Computed values

| Crystal | Symmetry | System | Theory | Result | experiment |
|---|---|---|---|---|---|
| skutterudite CoAs3 | Im-3, #204 | - | DFT (r2SCAN) | total magnetic moment per atom 0.0 Bohr magnetons per atom | - |
| monoclinic AlPO4 | Cc, #9 | - | r²SCAN0 | theoretical band-gap energy 8.8 eV | AlPO4 (phase not stated): optical gap = 8.1 eV |
| trigonal BaZnS2 | P3m1, #156 | - | hybrid DFT (HSE06) | theoretical minimum direct band gap 2.47 eV | - |
| CsAgHg2I6 | P1 | - | r²SCAN+rVV10 | crystal density 5.71 g cm⁻³; energy relative to competing phases -2 meV per atom; cohesive energy of the solid 2.04 eV atom⁻¹ | - |
| KMo2Cl5F2 | C2 | - | DFT (r2SCAN) | highest magnetic moment on any atom 1.53 Bohr magnetons; saturation magnetization 0.00 T | - |
| monoclinic Li2TcBr6 | C2/m, #12 | - | r²SCAN+rVV10 | crystal density 4.37 g cm⁻³; energy relative to competing phases 133 meV per atom; cohesive energy of the solid 3.07 eV atom⁻¹; density of states at the Fermi level 0.19 per eV per atom | - |
| cubic Mn7ThO12 | Im-3, #204 | - | DFT (r2SCAN) | crystal density 6.38 g cm⁻³; cohesive energy of the solid 5.48 eV atom⁻¹; density of states at the Fermi level 0.18 per eV per atom | - |
| cubic Cu3Ir4O12 | Im-3, #204 | - | DFT (r2SCAN) | theoretical band-gap energy 0.0 eV | - |
| double perovskite Ca2TiSiO6 | - | - | r²SCAN+U | total magnetic moment per atom 0.0 Bohr magnetons per atom | - |
| orthorhombic NiVO3 | Cmcm, #63 | - | r²SCAN+U | E_form -1.9 eV atom⁻¹ | - |
| tetragonal Sr2NiSbO6 | I4/m, #87 | - | r²SCAN+U | total magnetic moment per atom 0.1 Bohr magnetons per atom | - |
| orthorhombic MgPtAl2 | Cmcm, #63 | - | DFT (r2SCAN) | volume per atom 17 Å³/atom | - |
| tetragonal RbFeF4 | P4/mbm, #127 | transition: Néel | PBE+U linear response | Curie-Weiss temperature from linear response -365 K; linear-response magnon bandwidth W 41 meV; linear-response magnon speed 16.7 km s⁻¹ | - |
| monoclinic LiBiO2 | C2/c, #15 | - | hybrid DFT (HSE06) | theoretical minimum direct band gap 3.42 eV | - |
| orthorhombic RbPbF3 | Pnma, #62 | - | DFT (PBE) | E_form -2.5 eV atom⁻¹ | - |
| tetragonal Cs6OI2 | P4/mnc, #128 | - | DFT (PBE) | crystal density 3.29 g cm⁻³; energy relative to competing phases 94 meV per atom; cohesive energy of the solid 2.08 eV atom⁻¹; density of states at the Fermi level 0.12 per eV per atom | - |